* H-covered Si(001)-2×1, with its top two layers of Ge, reaction H* + H* → H2(g) (recombinative desorption; both atoms leave one Ge atom) with both atoms from the first of two neighbouring top atoms that aren't dimerised (GeH-H and GeH-H), 2.36 nm² cell: r2SCAN+rVV10 d(H–H) at the TS (bond formed) 1.27 Å, R(Ge-H) in the transition-state geometry, shorter of the two bonds broken 1.59 Å, R(Ge-H) in the transition-state geometry, longer of the two bonds broken 1.71 Å, lower bound on the size of the imaginary frequency along the reaction coordinate at the TS 1102 1/cm
* otherwise H-covered Si(001)-2×1 with unrebonded SB steps, reaction AsH2* + H* → AsH* + H2(g) (elimination from an adsorbed fragment; the group's H leaves with the other site's H, and its As atom bonds to that site) at two neighbouring atoms of a step's edge (Si-AsH2 and Si-H), 4.73 nm² cell: r2SCAN+rVV10 d(H–H) at the TS (bond formed) 0.78 Å, TS distance between the As and Si atoms that become bonded 4.70 Å, TS bond length of the As–H bond that is cleaved 2.44 Å, TS bond length of the Si–H bond that is cleaved 2.33 Å, lower bound on the size of the imaginary frequency along the reaction coordinate at the TS 115 1/cm
* low-cristobalite SiO2(101) with 4.9 single silanol groups per square nanometre, reaction O-AlMe(OiPr)* + H → O-Al(OiPr)(CH2)* + H2 (hydrogen abstraction by a radical; following O-H* + AlMe2(OiPr) → O-AlMe(OiPr)* + CH4; the grafted Al is bonded to one O and one OH of the surface), surface cell area 1.63 nm²: r2SCAN+rVV10 d(H–H) at the TS (bond formed) 0.95 Å, TS bond length of the C–H bond that is cleaved 1.34 Å, lower bound on the size of the imaginary frequency along the reaction coordinate at the TS 916 1/cm